Simulation summary

## Si(100)-(2×1):H with one H on each dimer atom, etch step (*Ge)(*Si)(*SiH)SiH + F2(g) → (*Ge)(*SiH)SiHF + *SiF (F2 breaking the Si-Si back bond; Ge in place of one of the site's Si neighbours), 1.18 nm² surface cell
rev-vdW-DF2//r2SCAN+rVV10 results
remark: not checked against measurements
energy of reaction, separated reactants to product: -6.63 eV

## OH-terminated amorphous SiO2 (4.1 OH nm⁻²), reaction [C2H3O2]* + Mo(NtBu)2(NMe2)2 → NMe2* + [C2H3O2]Mo(NtBu)2(NMe2) (Mo(NtBu)2(NMe2)2 = bis(tert-butylimido)bis(dimethylamido)molybdenum) at a full inhibitor layer of acetic acid (bound by AcOH + OH* → C2H3O2* + H2O; 3.4 per nm²), 1.45 nm² supercell
optB88-vdW//r2SCAN+rVV10 results
remark: not checked against measurements; one patch of a glass that a learned potential made; the slab has a lower form
ΔE, separated reactants → adsorbed products: -1.20 eV
net reaction energy with reactants and products at infinite separation: 0.15 eV

## the reaction IrCl(CO)3* + AlCl2* → Ir(CO)3* + AlCl3* on Al/Ir-terminated IrAl(110)
RPBE//rev-vdW-DF2 results
remark: this method puts whole depositions too far uphill
reaction energy with each species adsorbed separately: -0.76 eV

## acetylacetonate detachment step Al(C5H7O2)Cl* → AlCl* + C5H7O2* on CoAl(110) (Al/Co-terminated), acac: acetylacetonate
rev-vdW-DF2 results
remark: this method puts whole depositions too far uphill; the program warned about an electronic state
reaction energy with each species adsorbed separately: 0.51 eV

## reaction Co(cyclo[CCHCHCHCH])(Cp)* → Co(Cp)* + cyclo[CCHCHCHCH]* on Co(0001)
rev-vdW-DF2 results
remark: this method puts whole depositions too far uphill
reaction energy with each species adsorbed separately: 0.67 eV

## TiN(100) (clean surface), reaction Ru(chd)(CO)3 → Ru(chd)(CO)2* + CO* (Ru(chd)(CO)3 = tricarbonyl(1,3-cyclohexadiene)ruthenium), 1.16 nm² supercell
optB88-vdW//r2SCAN+rVV10 results
remark: not checked against measurements
reaction energy to the adsorbed products relative to the separated reactants (annealed surface): -1.36 eV

## bare W(110) slab, reaction ZrCl4 → ZrCl3* + Cl* at a full inhibitor layer of (dimethylamino)trimethylsilane (bound by SiMe3(NMe2) → SiC5H14N* + ½ H2; 2.0 per nm²), 1.48 nm² supercell
optB88-vdW//r2SCAN+rVV10 results
remark: not checked against measurements; the inhibitors move aside, over an unknown barrier
ΔE, separated reactants → adsorbed products: -2.09 eV

## Mo native oxide, modeled as a-MoO3 with 4.1 OH/nm², reaction O-[C3H9Si]* + Hf(NMe2)4 → O-Hf(NMe2)3* + [C3H9Si]NMe2 (Hf(NMe2)4 = tetrakis(dimethylamido)hafnium) at a full inhibitor layer of (dimethylamino)trimethylsilane (bound by SiMe3(NMe2) + H* → SiC3H9* + C2H7N; 2.7 per nm²), 1.46 nm² supercell
optB88-vdW//r2SCAN+rVV10 results
remark: not checked against measurements; its electronic state is in doubt; one patch of a glass that a learned potential made
net reaction energy with reactants and products at infinite separation: -0.84 eV